NbO<sub>4</sub>Sr<sub>2</sub> (I4/mmm, No. 139)
functional: DFT (LDA)
near-Fermi-level density of states (DOS, window half-width ≈ 0.2 eV): 0.410 states/eV per atom

BeZn3Te4 (R3m)
functional: WC
remark: doubtful: it includes the strain energy of another functional's geometry
formation energy: -0.36 eV atom⁻¹

AgMg<sub>4</sub>Rb<sub>3</sub>Sb<sub>4</sub> (I4mm, No. 107)
functional: revTPSS
remark: doubtful: it includes the strain energy of another functional's geometry
formation energy: -0.45 eV atom⁻¹

CdBeZn2S4 (P3m1)
functional: DFT (LDA)
mean atomic volume: 18.5 A^3/atom